BaGa(BO3)F2 (space group P63/m), N on O's site, in the growth that favours it most
functional: r2SCAN with HSE06 band edges
remark: further charges may be stable
energy of defect formation with the Fermi level at the gap centre: 2.44 eV

ordered Ga$_{0.25}$Al$_{1.75}$O$_{3}$ (space group R$\bar{3}$), missing O atom, 18f site at (0.0, 0.16, 0.25), most favorable growth conditions for the defect
functional: r2SCAN with HSE06 band edges
remark: further charges may be stable
energy of defect formation with the Fermi level at the gap centre: 3.41 eV

CdZnS2 (space group Pna21), Pm on Cd's site, in the growth that favours it most
functional: r2SCAN with HSE06 band edges
energy of defect formation with the Fermi level at the gap centre: 0.61 eV

orthorhombic AgInS$_{2}$, missing S atom, 4a site, fractional coordinates 0.09, 0.13, 0.38, growth limit where the defect forms most readily
functional: r2SCAN with HSE06 band edges
energy of defect formation with the Fermi level at the gap centre: 1.35 eV

h-InO$_{3}$Y, F-for-O substitution, growth environment most conducive to this defect, lattice site 6c (0.31, 0, 0.1)
functional: r2SCAN with HSE06 band edges
energy of defect formation with the Fermi level at the gap centre: -0.78 eV

Se$_{3}$SrTe (space group Pnma), missing Te atom, in the growth limit that most favours this defect
functional: r2SCAN+rVV10 with HSE06 band edges
energy of defect formation with the Fermi level at the gap centre: 0.82 eV

O$_{25}$P$_{6}$Si$_{5}$ (space group R$\bar{3}$), Cl-for-O substitution, 18f site at (0.06, 0.21, 0.96), most favorable growth conditions for the defect
functional: r2SCAN with HSE06 band edges
remark: further charges may be stable
energy of defect formation with the Fermi level at the gap centre: 2.38 eV

As$_{2}$Mg (space group I4$_{1}$22), missing As atom, in the growth limit that most favours this defect
functional: r2SCAN with HSE06 band edges
energy of defect formation with the Fermi level at the gap centre: 1.72 eV

ordered Sc$_{0.25}$Ga$_{0.75}$N (space group Cm), Ho-for-Sc substitution, in the growth limit that most favours this defect
functional: r2SCAN with HSE06 band edges
energy of defect formation with the Fermi level at the gap centre: 0.53 eV

chalcopyrite CuGaTe2 (space group I-42d), Si on Ga's site, in the growth that favours it most
functional: r2SCAN+rVV10 with HSE06 band edges
remark: further charges may be stable
energy of defect formation with the Fermi level at the gap centre: 0.82 eV

BaO$_{7}$S$_{2}$ (space group P$\bar{1}$), H at an interstitial site, in the growth limit that most favours this defect
functional: r2SCAN with HSE06 band edges
energy of defect formation with the Fermi level at the gap centre: 0.59 eV

GaN$_{4}$PZn$_{2}$ (space group I$\bar{4}$), Mn-for-Zn substitution, Wyckoff 2a, (x, y, z) = (0, 0, 0), μ$_{i}$ fixed by the compound's decomposition products
functional: r2SCAN with HSE06 band edges
energy of defect formation with the Fermi level at the gap centre: 0.33 eV